First-principles data

Within r²SCAN+D4, the (010) surface of K2HSBr (space group P21/m) (14.4 Å film) is found to have an electron affinity (EA) of 1.29 eV.